Computed values

RbGeI3 [P2_12_12_1]; r2SCAN+rVV10; E_form: -0.88 eV atom⁻¹
Ca2BiF [P21/c]; r2SCAN+rVV10; density: 4.88 g/cm³; decomposition energy ΔE_d (compound minus competing phases): 101 meV per atom; cohesive energy (E_coh): 4.15 eV atom⁻¹
GaAs grown at 800 °C (anion share 0.9) with Mg at a doping level of 10^18.3 cm⁻³; HSE (33% exact exchange) defect energies in mass action; log₁₀ of the free-hole density n_h in cm⁻³: 18.29; compensating charge density (log10 of the value in cm⁻³): 16.49
AcCuSi [P-6m2]; r2SCAN; density: 7.60 g/cm³; decomposition energy ΔE_d (compound minus competing phases): 8 meV per atom; cohesive energy (E_coh): 4.62 eV atom⁻¹; electronic DOS g(E_F): 0.44 per eV per atom